{"compound": "gaseous Ir(MeCp)", "system": "name: (methylcyclopentadienyl)iridium", "method": "ωB97M-V//ωB97X-D3(BJ)", "GS spin multiplicity": 3}
{"compound": "gaseous RhI(CO)3⁺", "system": "cation of: tricarbonyliodorhodium", "method": "ωB97M-V//ωB97X-D3(BJ)", "GS spin multiplicity": 2}
{"compound": "gaseous IrO2H⁻", "system": "anion of: hydridodioxoiridium", "method": "ωB97M-V//ωB97X-D3(BJ)", "GS spin multiplicity": 2}
{"compound": "gaseous AsBr", "method": "ωB97M-V//PBE0-D3(BJ)", "multiplicity of the most stable spin state": 3}
{"compound": "gaseous NbI", "method": "ωB97M-V//PBE0-D3(BJ)", "multiplicity of the most stable spin state": 5}
{"compound": "gaseous Mn(OH)⁻", "system": "anion of: hydroxomanganese", "method": "ωB97M-V//ωB97X-D3(BJ)", "GS spin multiplicity": 6}
{"compound": "gaseous RuMeCl3", "system": "name: trichloro(methyl)ruthenium", "method": "ωB97M-V//ωB97X-D3(BJ)", "remark": "a ground state's spin is unsure", "GS spin multiplicity": 1}
{"compound": "gaseous Mo(PhEt)2", "system": "PhEt: ethylbenzene", "method": "ωB97M-V//PBE0-D3(BJ)", "multiplicity of the most stable spin state": 1}
{"compound": "gaseous Rh(OMe)3⁺", "system": "cation of: trimethoxorhodium", "method": "ωB97M-V//ωB97X-D3(BJ)", "GS spin multiplicity": 2}
{"compound": "gaseous RuCl4⁻", "system": "anion of: ruthenium tetrachloride", "method": "ωB97M-V//ωB97X-D3(BJ)", "GS spin multiplicity": 4}
{"compound": "gaseous Fe(iPr-amd)2", "system": "iPr-amd: N,N'-diisopropylacetamidinato", "method": "ωB97M-V//PBE0-D3(BJ)", "multiplicity of the most stable spin state": 5}
{"compound": "gaseous Ru(acac)⁻", "system": "anion of: (acetylacetonato)ruthenium", "method": "ωB97M-V//ωB97X-D3(BJ)", "GS spin multiplicity": 5}